With HISS, we obtain for the (010) surface of LaTaN2O [Pbcm] (11.2 Å film) a computed VBM–CBM gap of 3.05 eV. In experiments on bulk LaTaN2O (phase not stated), the optical gap is 2.0 eV (powder, diffuse reflectance onset).

With vdW-DF3-opt1, we obtain for the (11-20) surface of Pt2AuZn7 [P3m1] (8.5 Å film) a computed VBM–CBM gap of 0.00 eV.

Calculations on the (110) surface of TiTaWAl [F-43m] (4.5 Å film) with DFT-HSE06 yield a computed VBM–CBM gap of 0.00 eV.

With r2SCAN+SOC, we obtain for RuPt2 [I4/mmm] a computed VBM–CBM gap of 0.00 eV.

Calculations on the (11-20) surface of Zr2Ni4InGa [P-3m1] (10.4 Å film) with DFT-HSE06 yield a computed VBM–CBM gap of 0.00 eV.

With DFT-r2SCAN, we obtain for the (110) surface of CoPt2Ni [Pmm2] (8.6 Å film) a computed VBM–CBM gap of 0.00 eV.

With DFT-HSE06, we obtain for the (110) surface of BaScAuS3 [Cmcm] (3.8 Å film) a computed VBM–CBM gap of 2.59 eV.

Calculations on the (100) surface of BaNbRhAs2 [I-4m2] (12.2 Å film) with MS1 yield a computed VBM–CBM gap of 0.00 eV.

With DFT-HSE06, we obtain for NbVNi6 [P-6m2] a computed VBM–CBM gap of 0.00 eV.

With HISS, we obtain for the (010) surface of Ti3C [Immm] (12.5 Å film) a computed VBM–CBM gap of 0.00 eV.

With DFT-PBEsol, we obtain for Eu2Ca4Sn5Pb3 [C2] a computed VBM–CBM gap of 0.00 eV.

Calculations on the (100) surface of BiTeS2O [P4/nmm] (11.8 Å film) with DFT-HSE06 yield a computed VBM–CBM gap of 0.00 eV.

Calculations on Mg3YScCo2 [C2/m] with PBEsol+DMFT yield a computed VBM–CBM gap of 0.00 eV.

Calculations on CmO2 [Fm-3m] with DFT-PBEsol (remark: doubtful) yield a computed VBM–CBM gap of 0.00 eV.

With DFT-PBEsol, we obtain for a thin film exposing the (110) face of MgHfZrAg (about 9 Å thick) a computed VBM–CBM gap of 0.00 eV.

With DFT-HSE06, we obtain for Cs2CuMnI6 [I4/mmm] a computed VBM–CBM gap of 0.40 eV.

Calculations on the (001) surface of AuO [C2/c] (5.1 Å film) with DFT-HSE06 yield a computed VBM–CBM gap of 0.77 eV.

With HSE12, we obtain for a (110) film of Ba2Zn (about 12 Å thick, with Hf for the outermost Ba) a computed VBM–CBM gap of 0.00 eV.

Calculations on SiGe3S4 [C2] with evGW0@r2SCAN yield a computed VBM–CBM gap of 1.14 eV.

Calculations on the (100) surface of Pd7AlGe2 [I4/mmm] (6.0 Å film) with DFT-HSE06 yield a computed VBM–CBM gap of 0.00 eV.

Calculations on a 2D slab of Pd2S3 [Pmmn] (1 layer) with rVV10 yield a computed VBM–CBM gap of 0.36 eV.

With HISS, we obtain for the (110) surface of Sc2ZrZn [P4/mmm] (6.8 Å film) a computed VBM–CBM gap of 0.00 eV.

Calculations on the (10-10) surface of Y2Pt3Cu [P63/mmc] (14.1 Å film) with HISS yield a computed VBM–CBM gap of 0.00 eV.

Calculations on the (100) surface of Mg2Au2Ag3 [C2/m] (8.8 Å film) with DFT (LDA) yield a computed VBM–CBM gap of 0.00 eV.